Simulation summary

| Crystal | Case | Method | Remark | Result |
|---|---|---|---|---|
| low-density amorphous InGaZnO4 (5.53 g/cm³) | O atom (neighbours Ga at 1.87 Å (which has 4 O), Ga at 1.91 Å (3 O), In at 2.12 Å (5 O); 3.0 Å from the defect) at an O vacancy (charge 0; the missing O was bonded to 1 In, 1 Ga and 1 Zn; nearest metals Ga at 1.5 Å, Zn at 1.7 Å, In at 2.1 Å, Ga at 2.8 Å and Ga at 3.3 Å), 1 eV broadening applied, energy calibrant: measured ZnO peak | r2SCAN with a full core hole | not checked against measurements; a learned potential made the glass | cross section at the 1st of 3 maxima in the O K-edge NEXAFS spectrum 1.22 Mb; oxygen K-edge photoabsorption cross section at peak 2 of 3 0.38 Mb; peak absorption cross section σ_peak at the oxygen K edge (3rd peak out of 3) 0.41 Mb |
| amorphous oxide with a metal composition of In:Ga:Zn = 3:1:1 | mean spectrum of 8 random O atoms, defect-free, melt-quenched sample 1, broadened by 1 eV, energy scale aligned to the experimental peak of ZnO | r2SCAN with half a core hole | not checked against measurements; a learned potential made the glass | cross section at the 1st of 3 maxima in the O K-edge NEXAFS spectrum 0.94 Mb; oxygen K-edge photoabsorption cross section at peak 2 of 3 0.89 Mb; peak absorption cross section σ_peak at the oxygen K edge (3rd peak out of 3) 0.40 Mb |
| amorphous oxide with a metal composition of In:Ga:Zn = 1:2:1 | O atom (neighbours Ga at 1.85 Å (which has 4 O), Ga at 1.97 Å (5 O), In at 2.10 Å (5 O)), defect-free, melt-quenched sample 2, broadened by 1 eV, energy scale aligned to the experimental peak of ZnO | r2SCAN with half a core hole | not checked against measurements; a learned potential made the glass | height of the only peak in the O K-edge absorption cross-section 1.26 Mb |
| amorphous oxide with a metal composition of In:Ga:Zn = 3:1:2 | O atom (neighbours Ga at 1.90 Å (which has 5 O), Zn at 1.91 Å (5 O), In at 2.08 Å (5 O); 2.57 Å from the defect) at an O vacancy (charge +2; the missing O was bonded to 3 In and 1 Zn; nearest metals In at 2.4 Å, In at 2.5 Å, In at 2.6 Å, Zn at 2.8 Å and In at 3.5 Å), 1 eV broadening applied, energy calibrant: measured ZnO peak | r2SCAN with a full core hole | not checked against measurements; a learned potential made the glass | cross section at the 1st of 3 maxima in the O K-edge NEXAFS spectrum 1.15 Mb; oxygen K-edge photoabsorption cross section at peak 2 of 3 0.61 Mb; peak absorption cross section σ_peak at the oxygen K edge (3rd peak out of 3) 0.49 Mb |
| amorphous oxide with a metal composition of In:Ga:Zn = 1:1:4 | O atom (neighbours Ga at 1.83 Å (which has 4 O), Ga at 1.94 Å (5 O), Zn at 1.96 Å (4 O)), defect-free, melt-quenched sample 2, broadened by 1 eV, energy scale aligned to the experimental peak of ZnO | LAK with a full core hole on r2SCAN geometries | not checked against measurements; a learned potential made the glass | cross section at the 1st of 2 maxima in the O K-edge NEXAFS spectrum 0.97 Mb; oxygen K-edge photoabsorption cross section at peak 2 of 2 0.89 Mb |
| amorphous oxide with a metal composition of In:Ga:Zn = 2:1:1 | O atom (neighbours Ga at 2.06 Å (which has 5 O), Zn at 2.09 Å (5 O), In at 2.11 Å (6 O), In at 2.23 Å (6 O)), defect-free melt-quenched model 2, after rearrangement to a lower-energy configuration, 1 eV broadening, energies calibrated against the measured peak of ZnO | LAK with a full core hole on r2SCAN geometries | not checked against measurements; a learned potential made the glass | cross section at the 1st of 3 maxima in the O K-edge NEXAFS spectrum 0.92 Mb; oxygen K-edge photoabsorption cross section at peak 2 of 3 0.86 Mb; peak absorption cross section σ_peak at the oxygen K edge (3rd peak out of 3) 0.55 Mb |
| amorphous indium-gallium oxide (3:1 In:Ga) | O atom (neighbours In at 2.05 Å (which has 5 O), In at 2.11 Å (6 O), In at 2.15 Å (6 O)), defect-free, melt-quenched sample 1, broadened by 1 eV, energy scale aligned to the experimental peak of ZnO | LAK with a full core hole on r2SCAN geometries | not checked against measurements; a learned potential made the glass | cross section at the 1st of 4 maxima in the O K-edge NEXAFS spectrum 1.35 Mb; oxygen K-edge photoabsorption cross section at peak 2 of 4 0.54 Mb; peak absorption cross section σ_peak at the oxygen K edge (3rd peak out of 4) 0.51 Mb; O K-edge XAS peak cross-section (peak 4 of 4) 0.44 Mb |
| amorphous indium-gallium oxide (1:1 In:Ga) | O atom (neighbours Ga at 1.82 Å (which has 4 O), In at 2.04 Å (4 O), In at 2.16 Å (5 O)), defect-free melt-quenched model 2, after rearrangement to a lower-energy configuration, 1 eV broadening, energies calibrated against the measured peak of ZnO | LAK with a full core hole on r2SCAN geometries | not checked against measurements; a learned potential made the glass | cross section at the 1st of 3 maxima in the O K-edge NEXAFS spectrum 0.99 Mb; oxygen K-edge photoabsorption cross section at peak 2 of 3 0.82 Mb; peak absorption cross section σ_peak at the oxygen K edge (3rd peak out of 3) 0.39 Mb |
| amorphous oxide with a metal composition of In:Ga:Zn = 5:1:6 | O atom (neighbours Zn at 1.98 Å (which has 4 O), In at 2.07 Å (4 O), Zn at 2.09 Å (4 O), Zn at 2.13 Å (4 O); 2.54 Å from the defect) at an O vacancy (charge +2; the missing O was bonded to 2 In and 2 Zn; nearest metals In at 2.5 Å, Zn at 2.6 Å, Zn at 2.6 Å, Zn at 2.6 Å and In at 2.7 Å), 1 eV broadening applied, energy calibrant: measured ZnO peak | LAK with a full core hole on r2SCAN geometries | not checked against measurements; a learned potential made the glass | cross section at the 1st of 5 maxima in the O K-edge NEXAFS spectrum 0.96 Mb; oxygen K-edge photoabsorption cross section at peak 2 of 5 0.88 Mb; peak absorption cross section σ_peak at the oxygen K edge (3rd peak out of 5) 0.63 Mb; O K-edge XAS peak cross-section (peak 4 of 5) 0.52 Mb; O K-edge XAS peak cross-section (peak 5 of 5) 0.56 Mb |
| amorphous oxide with a metal composition of In:Ga:Zn = 4:2:3 | O atom (of a hydroxyl; neighbours In at 2.08 Å (which has 6 O), In at 2.20 Å (5 O); H at 0.971 Å; 0.97 Å from the defect) at interstitial H (charge +1; as a hydroxyl; nearest metals Ga at 2.4 Å, Zn at 2.5 Å, In at 2.5 Å, Zn at 2.7 Å and In at 2.7 Å), 1 eV broadening applied, energy calibrant: measured ZnO peak | r2SCAN with a full core hole | not checked against measurements; a learned potential made the glass | cross section at the 1st of 2 maxima in the O K-edge NEXAFS spectrum 1.18 Mb; oxygen K-edge photoabsorption cross section at peak 2 of 2 0.94 Mb |
| amorphous oxide with a metal composition of In:Ga:Zn = 4:1:1 | O atom (neighbours Ga at 1.85 Å (which has 5 O), In at 2.05 Å (5 O), In at 2.05 Å (4 O)), defect-free, melt-quenched sample 2, broadened by 1 eV, energy scale aligned to the experimental peak of ZnO | r2SCAN with a full core hole | not checked against measurements; a learned potential made the glass | cross section at the 1st of 2 maxima in the O K-edge NEXAFS spectrum 1.11 Mb; oxygen K-edge photoabsorption cross section at peak 2 of 2 1.07 Mb |
| amorphous Ga2O3 | O atom (neighbours Ga at 1.80 Å (which has 4 O), Ga at 1.82 Å (4 O), Ga at 2.34 Å (4 O); 3.01 Å from the defect) at an O vacancy (charge 0; the missing O was bonded to 3 Ga; nearest metals Ga at 1.1 Å, Ga at 1.7 Å, Ga at 2.6 Å, Ga at 3.1 Å and Ga at 3.5 Å), 1 eV broadening, energy scale calibrated to ZnO's measured peak | r2SCAN with a full core hole | not checked against measurements; a learned potential made the glass | cross section at the 1st of 3 maxima in the O K-edge NEXAFS spectrum 1.07 Mb; oxygen K-edge photoabsorption cross section at peak 2 of 3 0.74 Mb; peak absorption cross section σ_peak at the oxygen K edge (3rd peak out of 3) 0.45 Mb |
| amorphous indium-zinc oxide (1:1 In:Zn) | O atom (neighbours In at 2.08 Å (which has 5 O), In at 2.11 Å (5 O), In at 2.28 Å (6 O), In at 2.49 Å (6 O)), defect-free, melt-quenched sample 1, broadened by 1 eV, energy scale aligned to the experimental peak of ZnO | r2SCAN with half a core hole | not checked against measurements; a learned potential made the glass | cross section at the 1st of 3 maxima in the O K-edge NEXAFS spectrum 0.98 Mb; oxygen K-edge photoabsorption cross section at peak 2 of 3 0.86 Mb; peak absorption cross section σ_peak at the oxygen K edge (3rd peak out of 3) 0.94 Mb |
| amorphous oxide with a metal composition of In:Ga:Zn = 5:1:3 | O atom (neighbours In at 2.07 Å (which has 5 O), In at 2.12 Å (6 O), In at 2.23 Å (5 O), In at 2.28 Å (5 O); 2.43 Å from the defect) at an O vacancy (charge +2; the missing O was bonded to 3 In; nearest metals In at 2.1 Å, In at 2.4 Å, In at 2.5 Å, Ga at 3.1 Å and Zn at 3.5 Å), 1 eV broadening applied, energy calibrant: measured ZnO peak | LAK with a full core hole on r2SCAN geometries | not checked against measurements; a learned potential made the glass | cross section at the 1st of 4 maxima in the O K-edge NEXAFS spectrum 0.87 Mb; oxygen K-edge photoabsorption cross section at peak 2 of 4 0.67 Mb; peak absorption cross section σ_peak at the oxygen K edge (3rd peak out of 4) 0.57 Mb; O K-edge XAS peak cross-section (peak 4 of 4) 0.53 Mb |
| amorphous indium-zinc oxide (1:3 In:Zn) | O atom (neighbours Zn at 1.94 Å (which has 5 O), In at 2.08 Å (5 O), In at 2.16 Å (6 O)), defect-free, melt-quenched sample 2, broadened by 1 eV, energy scale aligned to the experimental peak of ZnO | r2SCAN with half a core hole | not checked against measurements; a learned potential made the glass | cross section at the 1st of 3 maxima in the O K-edge NEXAFS spectrum 0.73 Mb; oxygen K-edge photoabsorption cross section at peak 2 of 3 1.07 Mb; peak absorption cross section σ_peak at the oxygen K edge (3rd peak out of 3) 0.40 Mb |
| amorphous In2O3 | O atom (neighbours In at 2.11 Å (which has 5 O), In at 2.26 Å (5 O), In at 2.26 Å (5 O), In at 2.62 Å (6 O); 2.75 Å from the defect) at an O vacancy (charge 0; the missing O was bonded to 3 In; nearest metals In at 1.5 Å, In at 2.0 Å, In at 2.3 Å, In at 3.4 Å and In at 3.6 Å), 1 eV broadening, energy scale calibrated to ZnO's measured peak | r2SCAN with a full core hole | not checked against measurements; a learned potential made the glass; it may ionize in a larger cell | cross section at the 1st of 4 maxima in the O K-edge NEXAFS spectrum 0.92 Mb; oxygen K-edge photoabsorption cross section at peak 2 of 4 0.94 Mb; peak absorption cross section σ_peak at the oxygen K edge (3rd peak out of 4) 0.74 Mb; O K-edge XAS peak cross-section (peak 4 of 4) 0.33 Mb |